Calculated properties

Formula & Symmetry & Case & Theory & Remark & Ballistic conductance per width (Fermi level shifted by -0.2 eV) [G₀/nm] & Ballistic conductance per width (Fermi level shifted by -0.1 eV) [G₀/nm] & Ballistic conductance per width (Fermi level shifted by +0.1 eV) [G₀/nm] & Ballistic conductance per width (Fermi level shifted by +0.2 eV) [G₀/nm] \\
\hline
TaSi$_2$ & P6$_2$22, No. 180 & self-supporting film (orientation (0001), thickness 1.09 nm), number of atomic layers: 5, T: 300 K, transport axis: [10$\bar{1}$0] & PBEsol + non-self-consistent spin-orbit coupling on rescaled r2SCAN geometries & not checked against measurements & 6.38 & 6.68 & 8.03 & 7.30 \\